Ca-doped BaTiO$_3$ perovskite (6 Ca replacing Ba per 8 f.u.), space group P42mc, single quasi-random configuration, relaxed stress-free cell / DD-PBE0 on r2SCAN+rVV10 geometries (remark: not checked against measurements) / computed band gap 3.72 eV
amorphous phase of In-Ga-Zn-O with 1:1:4 cation stoichiometry, O atom (bonded to 1 In and 3 Zn; 3.58 Å from the defect) at interstitial H (charge +1; as a hydroxyl; nearest metals Zn at 2.4 Å, Zn at 2.4 Å, Zn at 2.5 Å, Zn at 2.7 Å and Zn at 2.8 Å) / LAK on r2SCAN geometries (remark: such values missed their lab check; a learned potential made the glass) / quadrupole coupling C_Q of ¹⁷O 2.84 MHz
amorphous InGaZnO4, Ga atom (bonded to 4 O; 3.44 Å from the defect) at an O vacancy holding one H (charge +1; as H on metal; the missing O was bonded to 3 In and 1 Zn; nearest metals Zn at 1.9 Å, In at 2.0 Å, In at 2.4 Å, In at 2.4 Å and Ga at 3.5 Å) / DFT-r2SCAN (remark: such values missed their lab check; a learned potential made the glass) / quadrupole coupling C_Q of ⁷¹Ga 12.0 MHz / field-gradient asymmetry η 0.37
amorphous phase of In-Ga-Zn-O with 4:1:1 cation stoichiometry, O atom (bonded to 3 In and 1 Ga; 3.10 Å from the defect) at interstitial H (charge +1; as a hydroxyl; nearest metals In at 2.4 Å, In at 2.8 Å, In at 2.8 Å, In at 2.9 Å and Ga at 3.0 Å) / DFT-r2SCAN (remark: such values missed their lab check; a learned potential made the glass; the sign means little, as η is near 1) / quadrupole coupling C_Q of ¹⁷O 2.51 MHz / field-gradient asymmetry η 0.93
tantalum adatom on molybdenum (110) / DFT-PBEsol (remark: the same calculation in r2SCAN+rVV10 missed its lab check on metal adatoms) / adsorption energy from the free atom (negative if bound) -7.678 eV
the gas-phase reaction Hf(CH3O)(MeCp)2(CH3) + cyclo[NHSiH2NHSiH2] → Hf(cyclo[NSiH2NHSiH2])(MeCp)2(CH3) + CH3OH, second reactant: a molecular model of a silazane ring of two Si; surface modeled: silicon nitride / ωB97M-V//ωB97X-D3(BJ) (remark: not checked against measurements; a structure keeps a stray imaginary mode; part of the path wasn't followed, so the barrier may be higher) / activation enthalpy at 298 K (from separated reactants, singlet path) 42.3 kJ/mol
In$_4$AsP$_3$ (#215), carbon on the phosphorus site, ordered phase of the alloy / HSE06 + a hydrogenic model with r2SCAN's band mass (remark: not checked against measurements) / transition level above valence band (0/-1) 0.04 eV / transition level below conduction band (0/-1) 1.11 eV
interstitial H near the monoclinic HfO$_2$(001)/amorphous SiO$_2$ interface, 0.5 Å inside a-SiO$_2$ from interface 1, coordinated by 1 O (q = +1) or 2 Hf (q = -1) / HISS (remark: one site in one model; shallow levels aren't counted; its depth differs with its charge) / stable charge with the Fermi level at the VBM of monoclinic HfO2 1 e / stable charge with the Fermi level at the CBM of monoclinic HfO2 -1 e
BHF⁻ + F dissociation channel of electron attachment to an isolated BHF$_2$ molecule / B2GP-PLYP-D3(BJ)//ωB97X-D3(BJ) (remark: not checked against measurements) / thermochemical threshold energy at 0 K 7.18 eV
gas-phase reaction Ni(CO)3(NCMe) → Ni(CO)2(NCMe) + CO, NCMe: acetonitrile / CCSD(T)//PBE0-D3(BJ) / bond dissociation enthalpy at 298 K 119.1 kJ/mol
indium gallium oxide (amorphous, 1 In per 5 Ga), O atom (bonded to 3 Ga at 1.84 to 1.98 Å) (the 3rd highest in coupling of 4 such), defect-free quenched configuration #1 / HSE06 on r2SCAN geometries (remark: such values missed their lab check; a learned potential made the glass) / quadrupole coupling C_Q of ¹⁷O 5.95 MHz
gallium arsenide (GaAs), iron on the gallium site / DFT-HSE06 (remark: spin-orbit coupling matters here, and is left out; less sure for a partly filled d or f shell; this method missed its lab check) / transition level above valence band (0/-1) 0.37 eV / transition level below conduction band (0/-1) 0.98 eV [expt.: GaAs (F-43m): defect level above the valence band 0.52 eV (for Fe, acceptor, deep), defect level below the conduction band 0.85 eV (for Fe, 218 K, acceptor, substitutional, DLOS)]
SiO2 on the polar faces of GaN, Ga atom (bonded to 1 H at 1.53 Å and 3 N at 1.96 to 1.99 Å; 0.7 Å into the GaN from the interface at the Ga face (0001) of GaN) in a stack / PBEsol ΔSCF on HSE06 geometries (remark: atoms' shifts narrowly missed their lab check; one small model of the interface) / core-level Ga 2p binding-energy shift (relative to the mean line inside the GaN) -0.42 eV / initial-state part of the Ga 2p shift (relative to the mean line inside the GaN) -0.46 eV / final-state (screening) part of the Ga 2p shift (relative to the mean line inside the GaN) 0.04 eV
gas-phase dissociation MoCl3(OtBu) → MoCl3 + OtBu / r2SCAN-D4//ωB97X-D3(BJ) (remark: not checked against measurements) / bond dissociation energy at 0 K 3.56 eV
free pair of neutral phosphorus and thallium atoms, lowest electronic state found, interaction energy divided by the bare nuclear Coulomb repulsion / scalar-relativistic r2SCAN (remark: not checked against measurements) / screening function (0.25 Å apart) 0.160 / screening function (0.3 Å apart) 0.123 / screening function (0.35 Å apart) 0.0972 / screening function (0.4 Å apart) 0.0775 / screening function (0.45 Å apart) 0.0621 / screening function (0.5 Å apart) 0.0502
the reaction WH* → W* + H* on W(110) / rev-vdW-DF2 / W-H distance in the transition state (breaking bond) 2.26 Å / magnitude of the transition state's imaginary frequency (rigid slab) 409 cm-1 / net Bader charge on the adsorbate in the transition state -0.48 e / zero-point correction to the forward barrier -0.06 eV
amorphous SiO$_2$ (4.1 OH/nm²), etch step (*O)3Si(OH) + HF(g) + MeOH(g) → (*O)3SiF + CH3OH(g) + H2O(g) (HF replacing OH, with MeOH as the proton's relay), starting geometry around one Si atom: Si-O bonds of 1.59, 1.61, 1.64 and 1.65 Å, in a cell of 1.45 nm² / HSE06-D3(BJ)//r2SCAN+rVV10 (remark: not checked against measurements; a better way to the gas may need less; one patch of a glass that a learned potential made; one site of one small amorphous model; the surface is metastable, as it has a lower form) / desorption energy of both gaseous products 0.83 eV
freestanding HfO$_2$ membrane with (010) faces and 6 cation layers, derived from the monoclinic P21/c polymorph, 2 H$_2$O adsorbed on each surface per 26 Å² cell / r2SCAN+rVV10 (remark: not checked against measurements) / effective coordination number in cation layer 1 (counted from the surface, mean of both faces) 6.9 / effective coordination number in cation layer 2 (counted from the surface, mean of both faces) 6.8 / effective coordination number in cation layer 3 (counted from the surface, mean of both faces) 6.8
gaseous HfCl2(OMe)2, name: dichlorodimethoxohafnium / binary-encounter-Bethe (BEB) theory on Hartree-Fock orbitals with an ωB97M-V threshold (remark: not checked against measurements; Hartree-Fock's electronic state may differ from DFT's) / total electron-impact ionization cross section at 100 eV 17.8 Å² / total electron-impact ionization cross section at 200 eV 14.4 Å² / total electron-impact ionization cross section at 500 eV 8.57 Å² / total electron-impact ionization cross section at 1000 eV 5.22 Å²
SiO$_2$ on (11$\bar{2}$0) 4H-SiC, Si atom (bonded to 3 O at 1.58 to 1.76 Å and 1 C at 1.85 Å; 3.3 Å from the defect's centre; 0.8 Å into the amorphous SiO2 from the interface) at interstitial C (charge +2; 0.7 Å into the amorphous SiO2 from the interface) in a stack / PBEsol ΔSCF on HSE06 geometries (remark: atoms' shifts narrowly missed their lab check; one small model of the interface; atoms move off their sites; the frozen core made Si's shifts 12% too large in test molecules) / core-level Si 2p binding-energy shift (relative to the same atom without the defect) 1.69 eV / initial-state part of the Si 2p shift (relative to the same atom without the defect) 1.73 eV / final-state (screening) part of the Si 2p shift (relative to the same atom without the defect) -0.04 eV
the reaction MoOCl* → MoCl* + O* on Si-terminated Mo3Si(110) / optB88-vdW//rev-vdW-DF2 (remark: the same calculation in rev-vdW-DF2 missed its lab check; no saddle was found on the path) / energy of the proposed path's top above the adsorbed reactant 0.85 eV
aqueous cleavage of the Si-Si bond of Si(OSiH3)3-SiH3 (a cluster model of silicon under its native oxide) by HF, associative pathway, 3 additional explicit waters, etchant concentration 1 mol/L / ωB97M-V/SMD//B3LYP-D4 (remark: this method missed its lab check; the change with temperature is unreliable) / Gibbs energy barrier at 80 °C (largest rise from the reactants or any minimum reached first) 110.8 kJ/mol / log10 of the Eyring rate per bond in s⁻¹ (80 °C, 1 mol/L of etchant) -3.5
free pair of neutral chlorine and yttrium atoms, spin treatment: unrestricted, state: lowest found / scalar-relativistic r2SCAN / expectation value of S² (0.5 Å apart) 0.00 / expectation value of S² (0.6 Å apart) 0.00 / expectation value of S² (0.7 Å apart) 0.00 / expectation value of S² (0.8 Å apart) 0.00 / expectation value of S² (0.9 Å apart) 0.00 / expectation value of S² (1 Å apart) 6.00
clean (0001) surface of ruthenium, reaction [C2H5S]* + Ru(tmm)(CO)3 → [C2H5S]Ru(tmm)(CO)2* + CO (Ru(tmm)(CO)3 = tricarbonyl(trimethylenemethane)ruthenium) at a full inhibitor layer of ethanethiol (bound by EtSH → C2H5S* + ½ H2; 6.3 per nm²), 1.57 nm² supercell, gas pressure 10 Pa / transition-state theory on r2SCAN+rVV10 (remark: not checked against measurements; from a constrained structure, not a true saddle; the final products' energy is unknown; with estimated vibrations) / log10 of the net rate per site in s⁻¹, ignoring competing reactions (150 °C) -58.5 / log10 of the net rate per site in s⁻¹, ignoring competing reactions (250 °C) -47.6 / log10 of the net rate per site in s⁻¹, ignoring competing reactions (350 °C) -40.1
nickel (Ni) (#225), under uniaxial tension along [110], all other stress components relaxed / DFT-PBEsol / strain energy (at 1% tensile strain) 1.0 meV/atom / strain energy (at 2.5% tensile strain) 5.4 meV/atom / strain energy (at 5% tensile strain) 18.5 meV/atom / strain energy (at 6.2% tensile strain) 26.6 meV/atom / strain energy (at 7.5% tensile strain) 35.3 meV/atom / strain energy (at 8.5% tensile strain) 42.1 meV/atom
monoclinic gallium oxide, chromium on the gallium site, Ga sublattice position coordinated by 6 O atoms, mean separation 2.00 Å, total spin magnetization 2 μB (charge state +1), 3 μB (charge state 0) / DFT-r2SCAN (remark: such energies were too low in their lab check) / vertical emission energy if radiative (electron capture at charge +1) 1.37 eV / vertical photoionization energy (electron release from charge 0) 2.98 eV
amorphous phase of In-Ga-Zn-O with 2:2:1 cation stoichiometry, O atom (bonded to 2 In and 1 Ga at 1.87 to 2.15 Å), defect-free quenched configuration #8 / LAK on r2SCAN geometries (remark: such values missed their lab check; a learned potential made the glass) / quadrupole coupling C_Q of ¹⁷O 4.53 MHz
Be-doped rock-salt MgO (4 Be replacing Mg in 16 formula units), (111) film in coherent epitaxy on TiN, one quasi-random atomic arrangement of symmetry P1 / r2SCAN+rVV10 (remark: not checked against measurements; for one orientation of the dopants) / computed band gap 5.28 eV
iridium (Ir) (#225), exchange of a solute Pt atom with a neighboring Ir vacancy, hop length 2.72 Å, hop vector (0, 0.5, 0.5) in units of the lattice vectors a, b, c / DFT-PBEsol (remark: not checked against measurements) / energy barrier 2.08 eV
Pd$_2$SrAs$_2$ (#139), crystal structure from r2SCAN / LAK / product ρλ of resistivity and mean free path (constant mean free path, along a) 17.4 ×10⁻¹⁶ Ω m² / product ρλ of resistivity and mean free path (constant mean free path, along c) 11.5 ×10⁻¹⁶ Ω m² / product ρλ of resistivity and mean free path (constant mean free path, from the conductivity's mean over directions) 14.9 ×10⁻¹⁶ Ω m²
wurtzite GaN (P63mc), P on N's site next to a vacancy of N, charge 0, spin 1/2, about Cs symmetry, nucleus: Ga with 3 N at 1.94 to 1.99 Å, with the most spin, mean of 2 alike / PBEsol on HSE06 geometries (remark: the isotropic part lacks core polarization) / isotropic ⁶⁹Ga hyperfine coupling a 727 MHz / axial ⁶⁹Ga hyperfine coupling b (A∥ = a + 2b) 31.6 MHz
dissociation of adsorbed Al(CH$_3$)$_2$ClI into adsorbed Al(CH$_3$)ClI and CH$_3$ on the Al-terminated Al$_3$Ta(110) surface / rev-vdW-DF2 (remark: the barrier may be too low, as DFT didn't follow the whole path) / Al-C distance in the transition state (breaking bond) 2.66 Å / magnitude of the transition state's imaginary frequency (rigid slab) 25 cm-1 / net Bader charge on the adsorbate in the transition state -1.39 e / zero-point correction to the forward barrier 0.00 eV